Calculated properties

At the PBE0@PBE level, t-barium tetrafluorostannate shows a calculated smallest direct gap of 5.170 eV. At the PBEsol level, SrCa2F6 (P-3m1) shows an energy of formation of -3.95 eV per atom. At the HSE06 level, ordered Sb$_{2}$Se$_{0.5}$Te$_{2.5}$ (P-1, #2) (remark: doubtful: the step to a band edge, which was taken from another method's bands, may not hold here) shows a calculated band gap of 0.00 eV. According to PBEsol, Ta2W2Mo (Cm) has an energy of formation of -0.09 eV per atom. According to PBE, the (11-20) surface of GaAlSb2 (P3m1) (6.6 Å film) has a surface energy of 0.46 J/m². As measured, bulk HfO2 (amorphous) has a band gap of 5.7 eV (electron energy loss spectroscopy). At the PBEsol level, the (001) surface of rutile HfO2 (P42/mnm) (4.8 Å film) shows a calculated band gap of 2.54 eV. According to PBE, a neutral Ga-site vacancy in a sheet of gallium(II) sulfide (GaS) (36-atom simulation cell) (remark: doubtful) has a work function of 5.75 eV. At the PBEsol level, the (010) surface of TiPdSi2 (Pmc21) (4.8 Å film) shows a surface energy of 1.44 J/m². According to SevenNet-l3i5 (machine-learned potential), a neutral H interstitial in GeSi5N8 (R-3m) (28-atom cell, from the pure elements) (remark: doubtful) has a defect formation energy of 2.11 eV. At the PBE level, a substitutional Zr impurity at the vanadium site in CTaV (P-3m1, #164) (1 of 8 replaced) shows a density of states within about 0.4 eV of the Fermi level of 0.507 states/eV per atom. At the PBEsol level, a substitutional Al impurity at the Ge site (site 1 of 2) in ordered Ge$_{1.5}$Si$_{1.5}$N$_{4}$ (C2, #5) (1 of 6 replaced) shows a substitution energy of -1.22 eV. According to PBEsol, a substitutional N impurity at the C site (site 1 of 2) in CGeSi$_{2}$ (P3m1, #156) (1 of 8 replaced) has a density of states within about 0.4 eV of the Fermi level of 0.215 states/eV per atom.